Calculated properties

InGaZnO4 with an amorphous structure, In atom (with a share of the trapped electrons; neighbours O at 2.01, 2.17 and 2.22 Å; nearest metal In at 2.81 Å; 2.04 Å from the defect) at an O vacancy (charge 0; the missing O was bonded to 3 In and 1 Zn; nearest metals In at 1.5 Å, In at 2.0 Å, In at 2.4 Å, Zn at 2.5 Å and Zn at 3.1 Å)
functional: LAK on r2SCAN geometries
remark: such values missed their lab check, which had only other elements; a learned potential made the glass
quadrupole coupling C_Q of ¹¹⁵In: -401 MHz
field-gradient asymmetry η: 0.28